Simulation summary

With HSE06, we obtain for near-interfacial oxygen vacancy in the GeO2/Ge(001) system (0.9 Å into the amorphous GeO2 from interface 2, at a site bonded to 2 Ge) (remark: one site in one model; shallow levels aren't counted) a charge state stable for all Fermi levels in the Ge band gap of 0.00 e.